First-principles data

With PBEsol+SOC, we obtain for As1 Ga3 P2 [#44] (+2.4% [001] uniaxial strain) an orientationally averaged effective hole mass (harmonic average) of 0.132 m₀. Calculations on Sr2PbHf3O9 [P4/mmm] (at 4 GPa) with LAK (remark: doubtful) yield an orientationally averaged effective hole mass (harmonic average) of 1.645 m₀.